Computed values

Task: estimate the SCAN result for a (010) thin film of Ga2AlNP2 (ca. 7 Å thick, in the ordered crystal's own setting).
Answer: CBM depth below vacuum 3.8 eV

Q: What does DFT-PBE give for the (11-20) facet of LiScTe2 in R3m (d_slab = 4.6 Å)?
A: The CBM depth below vacuum is 3.9 eV.